Computed values

Crystal, Space group, Case, Theory, Cell volume per atom [Å^3/atom]
Ti2WZrSi4, "Pm, no. 6", -, AM05, 14.9
MAX-phase GaTi2N, -, -, DFT-PBEsol, 12.7
HfMgF6, "Fm-3m, no. 225", -, TM, 15.5
Ni9W2Cr, "P-3m1, no. 164", -, DFT (r2SCAN), 11.6
InRb2CsCl6, "R3, no. 146", -, DFT-PBEsol, 35.5
IrPTe, "P2_13, no. 198", -, DFT (r2SCAN), 18.6
AlLa2Si, "Amm2, no. 38", -, DFT-PBEsol, 26.3
ZnAgY4, "P4/mmm, no. 123", -, DFT-PBEsol, 25.5
AgIrBa2N, "P4/mmm, no. 123", -, DFT-PBEsol, 24.4
ZnHgCd2S4, "P-4m2, no. 115", -, Stillinger-Weber (force field), 23.5
InGa2P3, Cmc21, +2.4% biaxial strain in the (100) plane, DFT-PBEsol, 22.5
AlB3P4, "R3m, no. 160", -, SCAN+rVV10, 13.5
ordered Ge0.25Si0.75O2, "P-4, no. 81", -, DFT-PBEsol, 15.2
Zn2GeSiAs4, I-42m, -, PET-OMat-S (machine-learned potential), 22.9
Cs2RbAsF6, Fm-3m, +0.8% uniaxial strain along [110], DFT (r2SCAN), 21.0
TlKH2Br4, "I422, no. 97", -, vdW-DF2, 30.4
elpasolite LuNaCs2Cl6, -, -, DFT-PBEsol, 29.6
RbClF, "I4/mmm, no. 139", -, hybrid DFT (HSE06), 25.7
GeSbTe3, "P2_1/m, no. 11", -, SCAN+rVV10, 29.9
MoRbTeO6, "P312, no. 149", -, PBEsol+U, 17.0
ZrTiGe2O8, C222, -, GAM, 12.1
Sn2MnCr3, "P4mm, no. 99", -, DFT (r2SCAN), 14.0
GaAlCu4S6, "Cm, no. 8", (001) plane strained biaxially by -1.2%, HISS, 18.0
Pt3SSe5, "P3m1, no. 156", -, rev-vdW-DF2, 20.8